{"compound": "zinc-blende gallium monoarsenide", "system": "vacant arsenic site complexed with an interstitial hydrogen atom, charge +1, spin 1/2, about Cs symmetry, nucleus: As with 4 Ga at 2.44 to 2.48 Å, 2.48 Å from the atom with the most spin, mean of 2 alike", "method": "r²SCAN on HSE06 geometries", "remark": "this charge is never the stable one", "arsenic-75 quadrupolar coupling constant CQ [MHz]": 22.5, "spin-up minus spin-down electron count in the atom's Voronoi cell [electrons]": 0.038}